Compound & Space group & Case & Method & Remark & Result \\
\hline
Bi2Te3 & - & 2D form & HSEsol & - & computed minimum direct energy gap 1.704 eV \\
Br6GdLa & - & 2D form & HSE06 hybrid DFT & - & max. atomic spin moment m_s 6.864 Bohr magnetons \\
cubic BaKNbO6Zr & No. 216 & +0.8% equibiaxial strain in (001) & DFT (PBEsol) & - & strain energy 1.963 meV atom⁻¹; average in-plane stress (σ_xx + σ_yy)/2 (tensile > 0) 3.065 GPa \\
orthorhombic ClNdO & No. 67 & - & DFT (PBEsol) & doubtful: the gap is so narrow that the bands may be inverted & CBM effective mass 5.34 mₑ \\